When YZrP2 [P4/mmm] is calculated with r²SCAN, the density is 4.92 g/cm³, the energy above competing phases is 67 meV/atom, the cohesive energy is 5.80 eV/atom and the states at Fermi level is 0.32 per eV per atom.